First-principles data

HfZrSe4 (P21/m) / PBE / mean distance from the Se site to its 2 nearest neighbours 2.729 Å